{"formula": "rock-salt PbTe", "sg": "Fm-3m", "case": "neutral Te-on-Pb antisite, 32-atom cell, Te-rich", "xc": "DFT-PBEsol", "formation energy [eV]": 0.85}
{"formula": "barium zinc oxysulfide (BaZnOS)", "sg": "Cmcm, #63", "case": "(1 0 0) surface plane, film thickness 7.8 Å", "xc": "HSEsol", "theoretical smallest direct gap [eV]": 3.193}
{"formula": "actinium dihydride (AcH2)", "sg": "Fm-3m, #225", "case": "(1 1 1) surface plane, film thickness 13.5 Å", "xc": "DFT-PBEsol", "surface energy [J/m2]": 0.67}
{"formula": "ordered In0.875Ga0.125Se", "sg": "Pm, #6", "xc": "PBE+D3(BJ)", "lattice constant a [Å]": 6.930, "lattice constant b [Å]": 3.996, "lattice constant c [Å]": 16.68, "β of the conventional cell [°]": 90.16}
{"formula": "HfGeO4", "sg": "I41/a", "case": "neutral Hf vacancy, 24-atom cell, from the pure elements", "xc": "DFT-PBEsol", "formation energy [eV]": 15.83}
{"formula": "ordered ZnS0.5Te0.5(11-20)", "sg": "R3m, #160", "case": "film thickness 8.1 Å", "xc": "DFT (LDA)", "ionization energy [eV]": 5.68}
{"formula": "molybdenum(IV) selenide (MoSe2)", "case": "substitutional P impurity at the Se site in a sheet, on 1 of 24 sublattice sites", "xc": "DFT-PBEsol", "lattice constant a [Å]": 3.265, "height between the outermost atoms [Å]": 3.395, "mean distance from the doped site to its 3 nearest neighbours [Å]": 2.415, "change in area per atom [%]": -0.238}
{"formula": "β-trigermanium tetranitride(0001)", "sg": "P63/m, #176", "case": "film thickness 4.6 Å", "xc": "DFT (LDA)", "ionization energy [eV]": 6.39}
{"formula": "GaIn5N6(10-10)", "sg": "P31m, #157", "case": "film thickness 5.2 Å", "xc": "DFT-r2SCAN", "ionization energy [eV]": 5.13}
{"formula": "hcp Hf", "sg": "P63/mmc", "case": "(10-10) surface, 11.1 Å film", "xc": "MACE-MPA-0 (machine-learned potential)", "surface energy [J/m2]": 1.83}
{"formula": "gallium(III) antimonide (GaSb)", "case": "(110) thin film, roughly 11 angstroms thick", "xc": "DFT-PBE", "ionization energy [eV]": 4.50}
{"formula": "Al2AsGaP2(0 1 0)", "sg": "Imm2, #44", "case": "film thickness 7.9 Å", "xc": "DFT-PBE", "surface energy [J/m2]": 0.76}
{"formula": "tungsten sulfide selenide (WSeS)", "sg": "C2/m, #12", "case": "isolated sheet, 2L", "xc": "PBE+D3(BJ)", "ionization energy [eV]": 5.04}
{"formula": "Co3Cu", "sg": "Pm-3m, #221", "xc": "DFT-PBE", "energy of mixing from Cu and Co in the Fm-3m structure [meV/atom]": 111.3, "Poisson's ratio (Hill average)": 0.308, "longitudinal speed of sound in a polycrystal [km/s]": 5.732, "transverse speed of sound in a polycrystal [km/s]": 3.018, "elastic Debye temperature [K]": 449.2}
{"formula": "gallium monoarsenide (GaAs)", "case": "(1 1 0) surface plane, film thickness 12.1 Å", "xc": "SCAN", "remark": "doubtful: it includes the strain energy of another functional's geometry", "surface energy [J/m2]": 0.73, "expt.": "surface energy 0.86 J/m² (zinc-blende, (110) face)"}
{"formula": "cesium monosilicide (CsSi)", "sg": "Cmcm, #63", "xc": "SCAN", "remark": "doubtful: it includes the strain energy of another functional's geometry", "formation energy [eV/atom]": 0.04}
{"formula": "AgCu3Mg2", "sg": "R-3m, #166", "xc": "DFT (LDA)", "volume [Å³/atom]": 14.6}
{"formula": "AsGe2V", "sg": "R3m, #160", "case": "isolated sheet, 1 monolayer", "xc": "rev-vdW-DF2", "formation energy [eV/atom]": 0.22}
{"formula": "ordered Ta0.5Nb0.5N(11-20)", "sg": "P-6m2, #187", "case": "film thickness 8.8 Å", "xc": "DFT-PBEsol", "work function [eV]": 4.32}
{"formula": "BrIn2P(1 0 0)", "sg": "Pmn21, #31", "case": "film thickness 8.3 Å", "xc": "DFT-r2SCAN", "ionization energy [eV]": 5.10}
{"formula": "MnPtS3Se", "case": "isolated sheet", "xc": "MACE-MPA-0 (machine-learned potential)", "energy of mixing from MnPtS4 and MnPtSe4 as such sheets [meV/atom]": -1.045}
{"formula": "GeNiPdSi(1 1 0)", "sg": "Pmm2, #25", "case": "film thickness 4.7 Å", "xc": "DFT-r2SCAN", "remark": "doubtful: it includes the strain energy of another functional's geometry", "surface energy [J/m2]": 0.79}
{"formula": "ordered InTe0.5Se0.5", "sg": "R3m, #160", "case": "isolated sheet, 1 monolayer", "xc": "PBE+D4", "remark": "doubtful", "electron affinity [eV]": 4.15}
{"formula": "Si4TiV", "sg": "P21/m, #11", "xc": "PET-OMat-S (machine-learned potential)", "volume [Å³/atom]": 13.7}
{"formula": "ordered In0.5Ga0.5Sb0.5P0.5", "sg": "I212121, #24", "xc": "DFT-PBEsol", "mean distance from P to its 4 nearest neighbours [Å]": 2.470}
{"formula": "Ga2PAs", "sg": "P3m1", "case": "Ge substituting for Ga (site 1 of 6), 1 in 18", "xc": "DFT-PBEsol", "remark": "doubtful", "net spin moment of the cell [μB]": 0.350, "largest spin moment on one atom [μB]": 0.046}
{"formula": "Mg2InGa3O8", "sg": "R-3m", "xc": "DFT-PBE", "volume [Å³/atom]": 11.4}
{"formula": "SiTa", "sg": "P63/mmc, #194", "xc": "DFT-PBEsol", "density of states within about 0.2 eV of the Fermi level [states/eV per atom]": 0.811}
{"formula": "Sn2Si3CGe4", "sg": "Cm", "xc": "DFT-PBE", "mean distance from Sn to its nearest neighbour [Å]": 2.436}
{"formula": "ordered InGa0.5Al0.5O3", "sg": "R3, #146", "xc": "TPSS", "mean electron effective mass [m_e]": 0.24}
{"formula": "Ba2O6SnZr", "sg": "P4/mmm, #123", "case": "substitutional vanadium impurity at the Sn site, on 1 of 4 sublattice sites", "xc": "DFT-PBE", "lattice constant a [Å]": 5.918, "lattice constant c [Å]": 4.197, "mean distance from the doped site to its 6 nearest neighbours [Å]": 2.003, "change in volume per atom [%]": -1.505}
{"formula": "ordered KCd0.5Zn0.5Bi(11-20)", "sg": "P-6m2, #187", "case": "film thickness 9.6 Å", "xc": "DFT-HSE06", "theoretical smallest direct gap [eV]": 1.145}